Q: What does r2SCAN-D4/SMD//B3LYP-D4 give for the process HCl + TiF3(NH2) → NH3 + TiF3Cl in the aqueous phase (pure water as a continuum only, non-dissociated solutes at 1 mol/L) (remark: checked against only a few measurements)?
A: The ΔrG(25 °C) is -60.9 kJ mol⁻¹.

Q: What does ωB97M-V/SMD//B3LYP-D4 give for the aqueous reaction Si(CH3)2(OSiH3)(CH=CH2) + H3PO4 → Si(CH3)2(CH=CH2)(OP(O)(OH)2) + SiH3(OH) (undissociated molecules at 1 mol/L in pure water, no explicit solvent) (remark: checked against only a few measurements)?
A: The ΔrG(25 °C) is -0.2 kJ mol⁻¹ and the reaction energy (electronic, no ZPE or thermal corrections) is -6.7 kJ mol⁻¹.

Q: What does DLPNO-CCSD(T)/CBS//B3LYP-D4 plus ωB97M-V/SMD solvation give for the aqueous reaction H2O + H10Si5 (SMILES [SiH2]1[SiH2][SiH2][SiH2][SiH2]1) → SiH2(OH)(SiH2SiH2SiH2SiH3) (pure water as a continuum only, non-dissociated solutes at 1 mol/L) (remark: checked against only a few measurements)?
A: The ΔrG(25 °C) is -44.7 kJ mol⁻¹.

Q: What does ωB97M-V/C-PCM//B3LYP-D4 give for the process SiF2(CH3)(OSiH3) + H2O → SiF2(OH)(CH3) + SiH3(OH) in the aqueous phase (pure water as a continuum only, non-dissociated solutes at 1 mol/L) (remark: checked against only a few measurements)?
A: The ΔrG(25 °C) is 4.7 kJ mol⁻¹.

Q: What does LC-ωPBE-D3(BJ)/SMD//B3LYP-D4 give for the process HF + Hf(OH)3(NH2) → NH3 + HfF(OH)3 in the aqueous phase (pure water as a continuum only, non-dissociated solutes at 1 mol/L) (remark: checked against only a few measurements; the continuum hydrates HF too weakly)?
A: The ΔrG(25 °C) is -128.9 kJ mol⁻¹.

Task: estimate the ωB97M-V/C-PCM//B3LYP-D4 result for the process HF + Si(OH)3(SbH2) → SiF(OH)3 + SbH3 in the aqueous phase (pure water as a continuum only, non-dissociated solutes at 1 mol/L) (remark: checked against only a few measurements).
Answer: ΔrG(25 °C) -133.1 kJ mol⁻¹

Task: estimate the ωB97M-V/SMD//B3LYP-D4 result for the process H2O2 + SiF(OH)3 → H2O + SiF(OH)2(OOH) in the aqueous phase (pure water as a continuum only, non-dissociated solutes at 1 mol/L) (remark: checked against only a few measurements).
Answer: ΔrG(25 °C) 30.2 kJ mol⁻¹ and reaction energy (electronic, no ZPE or thermal corrections) 16.8 kJ mol⁻¹

Task: estimate the PBE0-D3(BJ)/SMD//B3LYP-D4 result for the aqueous reaction H2O2 + H16GeOSi9 (SMILES O[Si]12[SiH2][SiH]3[SiH2][SiH]([SiH2][SiH]([SiH2]3)[GeH2]1)[SiH2]2) → H2O + H16GeO2Si9 (SMILES O[Si]12[O][GeH2][SiH]3[SiH2][SiH]([SiH2][SiH]([SiH2]3)[SiH2]1)[SiH2]2) (undissociated molecules at 1 mol/L in pure water, no explicit solvent) (remark: checked against only a few measurements).
Answer: ΔrG(25 °C) -403.5 kJ mol⁻¹

Q: What does PBE0-D3(BJ)/SMD//B3LYP-D4 give for the aqueous HCl + In(NH2)2(NH3)(NHIn(NH2)2(NH3)) reaction that gives InCl(NH2)2(NH3) + In(NH2)3(NH3) (pure water as a continuum only, non-dissociated solutes at 1 mol/L) (remark: checked against only a few measurements)?
A: The ΔrG(25 °C) is -120.1 kJ mol⁻¹.

Q: What does DLPNO-CCSD(T)/CBS//B3LYP-D4 plus ωB97M-V/SMD solvation give for the aqueous reaction Si(OH)(NH2)2(OSiH3) + H2O2 → Si(OH)(NH2)2(OOH) + SiH3(OH) (undissociated molecules at 1 mol/L in pure water, no explicit solvent) (remark: checked against only a few measurements)?
A: The ΔrG(25 °C) is 26.0 kJ mol⁻¹.